crystal & symmetry & theory & optical dielectric constant (real part, 633 nm) & imaginary permittivity ε″ at 633 nm \\
\hline
hexagonal yttrium cobalt aluminum silicide (Y$_3$CoAl$_3$Si$_2$) & P$\bar{6}$2m & r²SCAN & 13 & 23 \\
orthorhombic Au4 Bi1 Si1 & Cmcm & r²SCAN & -8.2 & 26 \\
tetragonal TmFe₂Ge₂ & I4/mmm, no. 139 & r²SCAN & -0.84 & 16 \\
tetragonal Ge1 La2 Ni4 P3 & P4mm & r²SCAN & -0.89 & 15 \\
SrAu3Al4 & P4/mmm & r²SCAN & -12 & 9.6 \\
hexagonal yttrium cobalt phosphide (YCoP) & P6$_3$/mmc & r²SCAN & -5.1 & 11 \\
hexagonal nickel tin antimonide (Ni$_2$SnSb) & P$\bar{6}$m2 & r²SCAN & -2.0 & 16 \\
TiPd2Cu & Pmmn & r²SCAN & 4.1 & 29 \\
tetragonal Si1 Te2 Zr4 & I4/mcm & r²SCAN & 1.1 & 19 \\
cubic tungsten aluminum germanide (WAl$_6$Ge) & Pm$\bar{3}$ & r²SCAN & 16 & 28 \\
tetragonal intermetallic YSc$_2$Ag & P4mm & r²SCAN & -3.3 & 14 \\
BaLa2Pt9 & R-3m & r²SCAN & -2.7 & 25 \\
orthorhombic intermetallic Ga$_5$Al & Cmmm & r²SCAN & -62 & 18 \\
rhombohedral lanthanum rhodium iridium nitride (La$_6$RhIr$_2$N) & R3 & r²SCAN & 6.0 & 13 \\
tetragonal yttrium scandium boride (YScB$_{12}$) & P4/mmm & r²SCAN & 3.8 & 2.1 \\
Ru2GeAs & Pmc21 & r²SCAN & 14 & 21 \\
hexagonal intermetallic YPt$_2$In$_3$ & P6/mmm & r²SCAN & -0.05 & 12 \\
rhombohedral intermetallic Mg$_4$Au$_2$In & R$\bar{3}$m & r²SCAN & -18 & 26 \\
triclinic intermetallic Zn$_2$Ga$_5$Al$_2$ & P$\bar{1}$ & r²SCAN & -41 & 36 \\
monoclinic intermetallic Sc$_5$Ni$_2$ & C2/c & r²SCAN & -1.5 & 19 \\
cubic rubidium cadmium fluoride (Rb$_3$Cd$_4$F$_{12}$) & Im$\bar{3}$m & r²SCAN & 1.0 & 0.11 \\
orthorhombic potassium copper telluride (K$_2$Cu$_2$Te$_5$) & Cmcm & r²SCAN+rVV10 & 8.9 & 8.7 \\
V4Al3 & I4/mmm & r²SCAN & 4.2 & 21 \\
monoclinic scandium hafnium zirconium arsenide (ScHf$_2$ZrAs$_4$) & P2/m & r²SCAN & 3.4 & 9.1 \\